When a (100)-oriented Y5Ru2 surface (No. 15) (Y-terminated, with Ru beneath) is calculated with r²SCAN, the surface energy is 1.10 J/m2.
When a (103)-oriented Ba2SrIn2O6 surface (No. 139) (Ba-terminated, with O beneath) is calculated with r²SCAN, the surface energy is 1.06 J/m2.
When the (10-10) surface of Ti2AlC MAX phase (P63/mmc) (ending in Ti2Al over 2 C) is calculated with r²SCAN, the surface energy is 2.66 J/m2.
We ran r²SCAN on the (131) surface of Sc3SbSe2 (C2/c) (ending in Sc3SbSe2 over Sc3SbSe2) and found that its surface energy is 0.47 J/m2.
We ran r²SCAN+U+rVV10 on a (12-1)-oriented AgCoF6 surface (No. 2) (terminated by 0.5 F (out of AgCoF2), with 0.5 F (out of 2 F), 0.5 F (out of 2 F), half a plane of AgCoF2, 1.5 F (out of 2 F), 1.5 F (out of 2 F), AgCoF1.5 (out of AgCoF2) and 2 F beneath) and found that its surface energy is 0.47 J/m2.
We ran r²SCAN on a (001)-oriented Sc2Ti2N3 surface (No. 12) (Ti-terminated, with N beneath) and found that its surface energy is 2.18 J/m2.
We ran r²SCAN+U on a (10-11)-oriented Sc3VO6 surface (No. 148) (terminated by half a plane of V, with O beneath) and found that its surface energy is 2.09 J/m2.
When a (10-4)-oriented CaFeF5 surface (No. 14) (terminated by 2 F, with CaFeF beneath) is calculated with r²SCAN+U, the surface energy is 0.52 J/m2.